Calculated properties

crystal & symmetry & system & functional & remark & result \\
\hline
BaSrZr2O6 & Pmm2 & - & PET-MAD-S 1.6+D3(BJ) (machine-learned potential) & doubtful: the cell's symmetry or starting geometry may have kept it from a lower structure & V/N 14 Å^3/atom \\
rhombohedral InAlSb$_2$ & R3m & at 8 GPa & GW (G0W0@PBE) & - & calculated energy gap 1.2 eV \\
rhombohedral NiPt & R$\bar{3}$m & - & GGA-PBEsol & - & ω$_p$ ∥ c 6.061 eV; ρ × λ (directional average) 4.944 10⁻¹⁶ Ω m²; ρ$_{0λ}$ within the basal plane 4.604 10⁻¹⁶ Ω m²; out-of-plane (c-axis) ρλ product 5.801 10⁻¹⁶ Ω m² \\
trigonal TaSi$_4$C$_5$ & P3m1 & - & GGA-PBEsol & - & density 5.300 g cm⁻³; mean NN distance 1.912 Å; lattice parameter a 3.122 Å; c 13.12 Å; average distance from the Ta site to its 4 nearest neighbors 2.064 Å \\
Ge4SnC3 & P3m1 & +1.5% biaxial strain in the (0001) plane & GFN1-xTB (tight binding) & - & near-Fermi-level density of states (DOS, window half-width ≈ 0.2 eV) 0.135 states/eV per atom; strain energy 4.537 meV atom⁻¹; mean in-plane stress σ$_∥$ (positive = tensile) 2.987 GPa \\
trigonal Zr$_2$S$_3$Se & P3m1 & using the Mo$_2$S$_3$Se cell parameters & PBE+D3(BJ) & - & near-Fermi-level density of states (DOS, window half-width ≈ 0.2 eV) 0.542 states/eV per atom \\
trigonal Al$_3$P$_2$As & P3m1 & +0.75% uniaxial strain parallel to [1$\bar{1}$00] & GGA-PBE & - & V/N 22 Å^3/atom \\
orthorhombic Hg3SSeTe & Imm2 & - & PET-OMat-S (machine-learned potential) & without LO-TO splitting & maximum zone-center phonon frequency (no LO-TO splitting) 200 cm^-1 \\
InGaAl2N4 & Pm & +2.25% biaxial strain in the (010) plane & HSE06@PBE & - & calculated smallest direct gap 2.500 eV \\
PbSnHfTiO6 & F-43m & - & vdW-DF2 & doubtful & electron effective mass 0.79 m₀ \\
rhombohedral Ti$_2$CuAl$_2$ & R3m & - & PET-OMat-S (machine-learned potential) & - & frequency of the lowest Γ-point optical mode (negative values denote imaginary frequencies) 79.14 cm^-1 \\
orthorhombic AgCaAlAs$_2$ & Pmmm & - & PBE+D4 & - & V/N 27 Å^3/atom \\
tetragonal Hg$_4$SeTe$_3$ & I$\bar{4}$2m & - & PET-MAD-S 1.6 (machine-learned potential) & - & formation energy from the elements -0.2 eV per atom \\
trigonal In$_2$Ga$_3$AlSb$_6$ & P3m1 & - & GGA-PBE & doubtful & second-order elastic constant C$_{44}$ 21.70 GPa; Hill-averaged Poisson ratio 0.292; Vickers hardness (empirical model) 3.071 GPa; polycrystalline longitudinal sound velocity 3.668 km s⁻¹; transverse elastic wave velocity in the polycrystal 1.989 km s⁻¹; Debye characteristic temperature from elastic data 207.7 K \\
rhombohedral Lu$_3$GaO$_6$ & R3 & - & MACE-MPA-0+D3(BJ) (machine-learned potential) & - & K$_0$ 163 GPa \\
monoclinic YSc$_4$GaN$_6$ & Cm & (100)-plane biaxial strain: +1% & r²SCAN & - & electron effective mass 0.31 m₀ \\